Calculated properties

Na3Ag3Sb2 (space group R-3m) was studied in HSE06, where its computed band gap equals 0.8 eV.

K₅NaO₂Po (space group P4/mmm) was studied in PBEsol, where its lowest zone-center optical phonon frequency (negative if imaginary) equals 67.57 cm^-1.